Simulation summary

cubic Pt3Al, -1.6% (110) biaxial strain; PBEsol; cell volume per atom 14.3 Å³/atom
WMoTe4 (space group Cmm2, #35); rMS-RPBEl (remark: doubtful); electron effective mass m* 0.59 m_e
dicalcium manganate (Ca2MnO4) (space group I4/mmm, #139); LDA (remark: not the ground state); total magnetic moment per atom 0.42 Bohr magnetons per atom
HfAuF6 (space group Fm-3m, #225); SOGGA; calculated band gap 0.00 eV
Hf5PbSe8 (space group C2/m); LDA; DOS within ~0.4 eV of EF 0.464 states/eV per atom
InAl6P2As5 (space group Imm2, #44); PBEsol (remark: doubtful); electron effective mass m* 0.35 m_e
Pb3CdS2Se2 (space group R3m), -1.5% biaxial strain in the (11-20) plane; PBEsol (remark: doubtful); electron effective mass m* 0.14 m_e
TiCoRhSi (space group Cmmm, #65); r2SCAN; cell volume per atom 12.6 Å³/atom